Within r²SCAN+D3(BJ), Hf3Zr2Se7Te3 in P3m1, no. 156 is found to have a DOS near EF (about ±0.4 eV) of 0.180 states/eV per atom. As3Cl14Br in I4/m, no. 87 was studied in MACE-MPA-0+D3(BJ) (machine-learned potential), where its mean atomic volume equals 28.5 Å3/atom. Within r²SCAN+rVV10, IrCoRhAl4 in Amm2, no. 38 (biaxially strained by +2% in the (001) plane) is found to have a DOS near EF (about ±0.2 eV) of 0.413 states/eV per atom, an E_strain of 12.24 meV per atom and a mean in-plane stress (negative in compression) of 6.686 GPa. Cd3Zn5S6Te2 in P3m1, no. 156 was studied in TPSSh, where its theoretical bandgap equals 1.05 eV. SrAg3 in Pmmn was studied in MACE-MPA-0 (machine-learned potential), where its VRH shear modulus G equals 14.82 GPa, its isotropic Young's modulus in the Voigt–Reuss–Hill (VRH) scheme equals 38.35 GPa, its ΔE relative to R-3m equals -8.95 meV per atom, its Voigt-Reuss-Hill Poisson ratio ν_VRH equals 0.294, its aggregate compressional wave velocity VP equals 2.735 km s⁻¹ and its aggregate shear-wave velocity VS equals 1.478 km s⁻¹. Ti2HfS4Se2 in Cm, no. 8 was studied in DFT (LDA), where its mean atomic volume equals 19.5 Å3/atom. MnNi2Al4 in R-3m, no. 166 (using the MnPt2Al4 cell parameters) was studied in r²SCAN+rVV10, where its magnetic moment per atom equals 0.52 μB/atom. Within DFT-r2SCAN, CoAg in R-3m (+0.8% biaxial strain in the (0001) plane) is found to have a magnetic moment per atom of 0.94 μB/atom. Within PET-MAD-S 1.6 (machine-learned potential), RaIrPdSe6 in P-6m2, no. 187 (remark: doubtful: it relaxed to a cell whose proportions differ from the given one's by over 8%) is found to have a mean atomic volume of 27.1 Å3/atom. Sc5MnPd4 in P4/mmm, no. 123 ((100)-layered antiferromagnetic order) was studied in MS0 (remark: doubtful: it includes the strain energy of another functional's geometry), where its energy relative to the FM-initialized state equals 65.58 meV per Mn atom. Mo6SnSi in P4/mmm, no. 123 was studied in DFT-HSE06, where its incompressibility equals 246 GPa. Within DFT-r2SCAN, K3NaAg2SbBi in Pm, no. 6 (52% unlike-species pairs, Pm ordering) (remark: doubtful: a label or description may not fit the structure that was computed) is found to have an energy relative to the Pm ordering with 48% unlike pairs of 1.686 meV per atom. BaMgAg2V2O8 in P-3, no. 147 (+1.6% axial strain in the [0001] direction) was studied in DFT-r2SCAN, where its E_strain equals 0.842 meV per atom and its uniaxial stress σ (positive in tension) equals 1.460 GPa. Within DFT-HSE06, ZnPbHg6Te8 in Pm, no. 6 (remark: doubtful) is found to have a theoretical bandgap of 0.24 eV. PbCdTe2 in R3m was studied in HSE03, where its theoretical min. direct gap equals 1.833 eV. Within rVV10, paraelectric thiourea (thiocarbamide) is found to have a hole conductivity effective mass (directional harmonic mean) of 1.211 m_0.